| crystal | case | method | remark | C_Q (e²qQ/h) of ⁶⁷Zn [MHz] | asymmetry η$_{Q}$ of the quadrupole coupling tensor |
|---|---|---|---|---|---|
| amorphous InGaZnO4 of low density (5.53 g/cm³) | Zn atom (bonded to 4 O at 1.89 to 1.99 Å), defect-free, quenched sample 6 | r²SCAN | such values missed their lab check; a learned potential made the glass | 31.0 | 0.15 |